Calculated properties

Compound, Theory, Remark, Energy of adsorbed O [eV]
"osmium (0001) facet at a temperature of 25 °C, a pressure of 100 Pa and a strain of −1.5%", VASP (RPBE), counted from water less hydrogen, 0.15